Calculated properties

| crystal | space group | case | method | remark | electron affinity χ [eV] |
|---|---|---|---|---|---|
| orthorhombic Sr₂MgSb₂ | Cmc2₁, no. 36 | (100) facet, 9.5 Å film | DFT-PBEsol | - | 3.08 |
| trigonal MgCuAs | P3m1, no. 156 | (11-20) facet, 4.1 Å film | DFT-PBEsol | - | 4.07 |
| tetragonal ordered In₀.₂Al₀.₈Sb | I-4m2, no. 119 | (100) facet, 4.4 Å film | rev-vdW-DF2 | - | 3.86 |
| HgPF₆Br | - | 2D sheet | SG4 | doubtful | 7.29 |
| monoclinic Ba₂SrWO₆ | C2/m, no. 12 | (010) facet, 6.0 Å film | DFT-r2SCAN | - | 1.67 |
| NbVO5 | P21/m | (010) surface, 3.7 Å film | HISS | - | 4.16 |
| monoclinic HfV₂O₆ | C2/m, no. 12 | (110) facet, 6.5 Å film | DFT-PBEsol | - | 4.69 |
| trigonal La₂SnI₂ | P-3m1, no. 164 | 2D sheet, 2 layers | DFT (LDA) | - | 4.66 |
| monoclinic Ga₂Ge₂O₇ | C2/m, no. 12 | (010) facet, 12.8 Å film | DFT-r2SCAN | - | 4.91 |
| monoclinic ordered InP₀.₂₅As₀.₇₅ | Cm, no. 8 | (010) facet, 10.7 Å film | DFT (LDA) | - | 4.36 |
| orthorhombic B₂NP | Pmn2₁, no. 31 | (100) facet, 12.9 Å film | MS0 | - | 3.68 |
| rutile MgF2 | P42/mnm | (110) surface, 16.4 Å film | DFT (LDA) | - | 3.39 |
| monoclinic ordered CaS₀.₈Se₀.₂ | C2/m, no. 12 | (010) facet, 6.0 Å film | DFT-PBEsol | - | 2.65 |
| Bi2O2BrI | - | sheet | HSEsol | doubtful | 4.90 |
| orthorhombic Cs₂PdS₂ | Cmc2₁, no. 36 | (110) facet, 10.6 Å film | DFT-HSE06 | - | 1.05 |
| tetragonal Zn₅SSe₂Te₂ | I-4m2, no. 119 | (100) facet, 4.1 Å film | DFT-PBEsol | - | 3.40 |
| hexagonal RbScTe₂ | P6₃/mmc, no. 194 | (11-20) facet, 6.4 Å film | r2SCAN+D3(BJ) | - | 3.11 |
| MgCdZnSe3 | P63mc | (10-10) surface, 7.2 Å film | DFT-PBEsol | - | 4.03 |
| AgCuAl2S4 | I-42m | (100) surface, 5.3 Å film | DFT-PBEsol | - | 5.04 |
| trigonal CsTlTe | P3m1, no. 156 | (11-20) facet, 14.9 Å film | DFT-r2SCAN | - | 1.77 |
| triclinic NaBH₃ | P-1, no. 2 | (110) facet, 11.2 Å film | DFT-PBEsol | - | 0.83 |
| MgSiPAs | - | thin (010)-oriented layer, about 8 Å thick ({110} on the underlying tetragonal axes), with Sb for the outermost As | DFT-r2SCAN | - | 4.23 |
| low-temperature orthorhombic NaCN | Pmmn, no. 59 | (001) facet, 9.7 Å film | DFT-PBEsol | - | 2.79 |
| Al3P2Sb | Imm2 | (010) surface, 12.1 Å film | mTASK | - | 3.69 |